Computed values

Compound  Symmetry  Case  Theory  Remark  Result
CH3N(CH2)CH2C(CH3)(O)O/Cu(111)  -  -  rev-vdW-DF2  this method missed its lab check  reaction energy of formation from gaseous CH4, NH3, H2O and H2 5.63 eV
a-InGaZnO4  -  O atom (neighbours Zn at 2.07 Å (which has 4 O), In at 2.10 Å (5 O), In at 2.18 Å (5 O), In at 2.32 Å (4 O); 2.56 Å from the defect) at an O vacancy (charge +1; the missing O was bonded to 2 In, 1 Ga and 1 Zn; nearest metals Zn at 2.2 Å, In at 2.3 Å, In at 2.3 Å, Ga at 2.5 Å and Zn at 3.3 Å)  HSE06 on r2SCAN geometries  a learned potential made the glass; the structure isn't a minimum in HSE06; it may ionize in a larger cell; this form is never the stable one in HSE06  s-like net spin within the atom's PAW radius 0.011 electrons; p-orbital spin population in the atom's PAW sphere 0.050 electrons
AlN (aluminum nitride)  P6_3mc, no. 186  pure screw threading dislocation with b = [0001], Burgers vector [0001], line along [0001], core structure: double 6 ring, with bonds between like atoms, dipole array with cores 19 Å apart  HSE06 on r2SCAN geometries  the same calculation in r2SCAN missed its lab check  dislocation core energy difference from the r2SCAN lowest-energy core reconstruction 0.242 eV/Å
the reaction Ti(N(CH3)2)2(NH3)(Cp)* → Ti(N(CH3)2)2(Cp)* + NH3* on N/Ti-terminated TiN(100)  -  -  harmonic transition-state theory on rev-vdW-DF2  this method missed its lab check on barriers  base-10 logarithm of the forward reaction rate constant in s⁻¹ at 200 °C 10.2; base-10 logarithm of the forward reaction rate constant in s⁻¹ at 300 °C 10.4; base-10 logarithm of the forward reaction rate constant in s⁻¹ at 400 °C 10.5; log10 of the backward rate constant in site⁻¹ s⁻¹ at 300 °C and unit coverages 0.7
gas-phase reaction ScH3 → ScH2 + H  -  -  a collision-limit estimate on ωB97M-V//PBE0-D3(BJ)  not checked against measurements  upper bound on log10(k∞/s⁻¹) at 200 °C -16.0; upper bound on log10(k∞/s⁻¹) at 300 °C -10.4; upper bound on log10(k∞/s⁻¹) at 400 °C -6.4
reaction SiH3N(C(CH3)(NCH3))(CH3)* → Me-amd* + SiH3* on Sc/Si-terminated ScSi(010) (axes c < a < b)  -  Me-amd: N,N'-dimethylacetamidinate  optB88-vdW//rev-vdW-DF2  the same calculation in rev-vdW-DF2 missed its lab check; it probably has a faster way to split  intrinsic activation energy of the surface step, from the adsorbed reactant 0.18 eV; TS energy vs. gas-phase reactant -2.28 eV
a-InZnO (In:Zn = 1:3)  -  H atom (neighbours Zn at 1.80 Å (which has 3 O), Zn at 1.81 Å (4 O); nearest O at 2.33 and 2.49 Å) at an O vacancy holding two H (charge +1; as two H on metals; the missing O was bonded to 1 In and 3 Zn; nearest metals In at 1.9 Å, Zn at 2.1 Å, Zn at 2.2 Å, Zn at 2.4 Å and In at 3.3 Å)  HSE06 on r2SCAN geometries  a learned potential made the glass; the structure isn't a minimum in HSE06; this form is never the stable one in HSE06  isotropic hyperfine constant A_iso of ¹H 777 MHz; ¹H hyperfine coupling tensor principal component (smallest in magnitude) 773 MHz; intermediate-magnitude principal value of the ¹H hyperfine tensor 777 MHz; principal hyperfine parameter Aii of ¹H (largest in magnitude) 780 MHz
beta-silicon nitride  -  nitrogen-on-silicon antisite, net spin 0 μB at charge -3 and 1 μB at charge -4, in a metastable form at charge -3  DFT-r2SCAN  one charge is never the lowest (negative U); the same atoms are lower as another defect; an unsure charge correction; this method missed its lab check  (3-/4-) thermodynamic transition level above the valence band edge 3.52 eV; (3-/4-) thermodynamic transition level below the conduction band edge 1.47 eV
rock-salt Al0.75Sc0.25N with 12.5% of the cations replaced by Be and 4.17% of the N atoms removed for charge neutrality  -  stress-free, one quasi-random Al30Sc12Be6N46 cell  HSE06 on r2SCAN+rVV10 geometries  this method missed its lab check  calculated band gap Eg (counting any defect levels) 2.83 eV
COD overlayer on Pt(111)  -  1.29 nm² cell, cod: 1,5-cyclooctadiene  rev-vdW-DF2  not checked against measurements  average E_ads at 0.8 adsorbates/nm², negative for exothermic adsorption -2.26 eV; average E_ads at 1.6 adsorbates/nm², negative for exothermic adsorption -2.03 eV; average E_ads at 2.3 adsorbates/nm², negative for exothermic adsorption -1.93 eV; average E_ads at 3.1 adsorbates/nm², negative for exothermic adsorption -1.80 eV
AlF on Al/Ir-terminated IrAl(110)  -  -  rev-vdW-DF2  this method missed its lab check on binding energies  Gibbs free energy change on adsorption (harmonic) at 200 °C and 10 Pa -1.99 eV; Gibbs free energy change on adsorption (harmonic) at 300 °C and 10 Pa -1.75 eV; Gibbs free energy change on adsorption (harmonic) at 400 °C and 10 Pa -1.52 eV
hydroxylated monoclinic ZrO2(-111), with 4.5 bridging OH per nm²  -  trimethoxy(propyl)silane adsorbed, 1.33 nm² cell  r2SCAN+rVV10  includes a rearrangement of the surface  shift in the slab cell's dipole moment caused by adsorption (positive end towards vacuum counted as positive) 0.11 e Å; zero-point correction to the adsorption energy, ΔE_ZPE 0.11 eV; harmonic ΔS of adsorption at 250 °C and 1 bar -298 J/(mol K)
N2H4 adsorbed on bare Rh(111)  -  coverage 1.01 per nm², intact  rev-vdW-DF2  the same calculation in r2SCAN+rVV10 missed its lab check  adsorption energy, defined as E(adsorbate/surface) − E(surface) − E(free adsorbate) -1.58 eV
gas-phase reaction Ge(dmamp)2 → Ge(dmamp) + dmamp  -  dmamp: 1-dimethylamino-2-methyl-2-propoxo  ωB97M-V//PBE0-D3(BJ)  not checked against measurements  enthalpy of bond dissociation at 298 K 405.0 kJ mol⁻¹; Gibbs free energy of reaction at 298 K and 1 bar 337 kJ mol⁻¹; Gibbs free energy of reaction at 500 K and 1 bar 289 kJ mol⁻¹; Gibbs free energy of reaction at 700 K and 1 bar 241 kJ mol⁻¹
Σ43 (335)[1-10] symmetric tilt grain boundary in rock-salt TiC  -  -  DFT-r2SCAN  -  distance from the centre of the largest interstitial void to the nearest atomic nucleus 2.01 angstrom
a-Ga2O3  -  O atom (bonded to 3 Ga; 3.69 Å from the defect) (the higher in coupling of 2 such) at interstitial H (charge -1; as H on metal; nearest metals Ga at 1.5 Å, Ga at 2.9 Å, Ga at 2.9 Å, Ga at 3.0 Å and Ga at 3.3 Å)  HSE06 on r2SCAN geometries  such values missed their lab check; a learned potential made the glass; usually not the lowest form at this charge  ¹⁷O C_Q 6.25 MHz